Simulation summary

According to DFT-r2SCAN, GaS (gallium(II) sulfide) (Pnnm) has a formation energy of -0.71 eV atom⁻¹. In experiments on GaS (P63/mmc), the formation enthalpy is -46.4 kcal/mol (298 K, combustion calorimetry).
According to DFT-r2SCAN, Ba2GeSe4 (P21/m) has a formation energy of -1.60 eV atom⁻¹.